DFT results

According to r2SCAN, CaAgAuAl2 (No. 44) has an Au–Al nearest-neighbor distance of 2.49 angstrom, an Ag–Al nearest-neighbor distance of 2.55 angstrom and a Ca–Au nearest-neighbor distance of 3.16 angstrom.
According to r2SCAN, Sr3Cu4Ag2 (No. 12) has a distance between nearest copper atoms of 2.40 angstrom, a Cu–Ag nearest-neighbor distance of 2.60 angstrom and a Sr–Cu nearest-neighbor distance of 3.20 angstrom.
At the r2SCAN level, Tl2CeO2F2 (No. 139) shows a Ce–O nearest-neighbor distance of 2.20 angstrom, a Ce–F nearest-neighbor distance of 2.29 angstrom and a Tl–F nearest-neighbor distance of 2.79 angstrom.
At the r2SCAN+U+rVV10 level, MnSnGeCl6 (No. 163) shows a Mn–Cl nearest-neighbor distance of 2.54 angstrom, a Ge–Cl nearest-neighbor distance of 2.65 angstrom and a Sn–Cl nearest-neighbor distance of 2.84 angstrom.
According to r2SCAN+rVV10, NaSrInBr4 (Imma) has a Na–Br nearest-neighbor distance of 2.89 angstrom, a Sr–Br nearest-neighbor distance of 3.01 angstrom and an In–Br nearest-neighbor distance of 3.11 angstrom.
At the r2SCAN+rVV10 level, BaPdSnSb (No. 63) shows a Pd–Sb nearest-neighbor distance of 2.64 angstrom, a Pd–Sn nearest-neighbor distance of 2.71 angstrom and a Ba–Sb nearest-neighbor distance of 3.59 angstrom.
At the r2SCAN level, A15 V3Ge (Pm-3n) shows a distance between nearest vanadium atoms of 2.37 angstrom and a V–Ge nearest-neighbor distance of 2.65 angstrom.
According to r2SCAN, SrCdSn (P63mc) has a Cd–Sn nearest-neighbor distance of 2.95 angstrom and a Sr–Cd nearest-neighbor distance of 3.33 angstrom.
At the r2SCAN level, Tl3MgCd2F9 (No. 164) shows a Mg–F nearest-neighbor distance of 2.00 angstrom, a Cd–F nearest-neighbor distance of 2.22 angstrom and a Tl–F nearest-neighbor distance of 2.99 angstrom.
According to r2SCAN, Y2AuZn (No. 123) has an Y–Au nearest-neighbor distance of 3.09 angstrom and an Y–Zn nearest-neighbor distance of 3.09 angstrom.
According to r2SCAN, HfTaCr4 (No. 216) has a distance between nearest chromium atoms of 2.46 angstrom, a Hf–Cr nearest-neighbor distance of 2.89 angstrom and a Ta–Cr nearest-neighbor distance of 2.89 angstrom.
According to r2SCAN, TlPd2S3 (R-3m) has a Pd–S nearest-neighbor distance of 2.35 angstrom and a Tl–Pd nearest-neighbor distance of 3.14 angstrom.
According to r2SCAN+rVV10, K2Tl3AgBr6 (C2/m) has an Ag–Br nearest-neighbor distance of 2.87 angstrom, a K–Br nearest-neighbor distance of 3.21 angstrom and a Tl–Br nearest-neighbor distance of 3.23 angstrom.
At the r2SCAN level, Sc4InC2As (No. 187) shows a Sc–C nearest-neighbor distance of 2.29 angstrom, a Sc–As nearest-neighbor distance of 2.83 angstrom and a Sc–In nearest-neighbor distance of 3.26 angstrom.
At the r2SCAN level, Na15Sn4 (I-43d) shows a Na–Sn nearest-neighbor distance of 3.20 angstrom and a distance between nearest sodium atoms of 3.29 angstrom.
At the r2SCAN level, Sr2Pd3CuSi4 (No. 115) shows a Cu–Si nearest-neighbor distance of 2.46 angstrom, a Pd–Si nearest-neighbor distance of 2.46 angstrom and a Sr–Pd nearest-neighbor distance of 3.27 angstrom.
According to r2SCAN+U, YAcNpO6 (No. 163) has a Np–O nearest-neighbor distance of 2.07 angstrom, an Y–O nearest-neighbor distance of 2.26 angstrom and an Ac–O nearest-neighbor distance of 2.56 angstrom.
According to r2SCAN, GaCr3S6 (P3m1) has a Ga–S nearest-neighbor distance of 2.23 angstrom and a Cr–S nearest-neighbor distance of 2.30 angstrom.
At the r2SCAN+rVV10 level, Sr3ScP3 (No. 14) shows a Sc–P nearest-neighbor distance of 2.50 angstrom and a Sr–P nearest-neighbor distance of 2.93 angstrom.
According to r2SCAN, KLiBi2F8 (No. 2) has a Li–F nearest-neighbor distance of 1.83 angstrom, a Bi–F nearest-neighbor distance of 2.20 angstrom and a K–F nearest-neighbor distance of 2.61 angstrom.
According to r2SCAN+rVV10, K2TlScCl6 (No. 146) has a Sc–Cl nearest-neighbor distance of 2.49 angstrom, a Tl–Cl nearest-neighbor distance of 3.04 angstrom and a K–Cl nearest-neighbor distance of 3.06 angstrom.
According to r2SCAN, MgMnB14 (No. 74) has a distance between nearest boron atoms of 1.74 angstrom, a Mn–B nearest-neighbor distance of 2.15 angstrom and a Mg–B nearest-neighbor distance of 2.36 angstrom.
At the r2SCAN level, Cs3SrAs2O6 (No. 164) shows an As–O nearest-neighbor distance of 1.73 angstrom, a Sr–O nearest-neighbor distance of 2.51 angstrom and a Cs–O nearest-neighbor distance of 3.17 angstrom.
At the r2SCAN+rVV10 level, PN4H8At (No. 125) shows a N–H nearest-neighbor distance of 1.01 angstrom, a P–N nearest-neighbor distance of 1.62 angstrom and a H–At nearest-neighbor distance of 2.81 angstrom.